| Formula | Space group | Case | Method | Result | experiment |
|---|---|---|---|---|---|
| triclinic Bi1 Pd2 S6 Zr1 | P-1 | - | r²SCAN+rVV10 | magnetic moment 0.00 μB/atom | - |
| monoclinic Ga1 Sb1 Se5 Sn1 | P21/m | - | r²SCAN+rVV10 | theoretical band gap 0.51 eV | - |
| tetragonal B3 Mn4 V1 (102) | I4/mcm | - | r²SCAN | work function 4.34 eV | - |
| tetragonal Ca1 Fe2 Si2 | I4/mmm | - | r²SCAN | formation energy -0.35 eV/atom | - |
| orthorhombic Cu4 Li2 Na4 Si1 Te7 | C2221 | - | HSEsol | volume 23.6 Å³/atom | - |
| orthorhombic H1 Na1 O1 | Pbcm | - | r²SCAN | density 2.34 g/cm³; energy above competing phases -135 meV/atom; cohesive energy 3.52 eV/atom | H1 Na1 O1 (Cmcm): density = 2.03 g/cm³, cohesive energy = 999.75 kJ/mol, or 3.4539 eV per atom (enthalpy of atomisation at 298.15 K) |
| rhombohedral In2 Pt1 Te5 | R3m | - | r²SCAN+rVV10 | formation energy -0.36 eV/atom | - |
| monoclinic Ba1 F10 Te2 | C2/c | - | HSE06+D3 | volume 15.1 Å³/atom | - |
| rhombohedral B6 W2 Zr1 | R-3m | - | r²SCAN | density 10.20 g/cm³; cohesive energy 7.08 eV/atom; states at Fermi level 0.26 per eV per atom | - |
| rhombohedral Mg1 Nb1 O3 | R3c | bands: r2scan, kelvin: 600 | r²SCAN+DMFT on the frontier bands at 600 K, paramagnetic | paramagnet's lasting local moment along one axis by DMFT on the frontier bands 1 μB | - |
| Mg3MoN4 | Pmn21 | - | a fit to the RPA's screening (on r²SCAN's bands) | inverse range of the screening 1.33 Å⁻¹ | - |
| cubic Ge1 V1 (201) | P213 | - | r²SCAN | surface energy 1.78 J/m2 | - |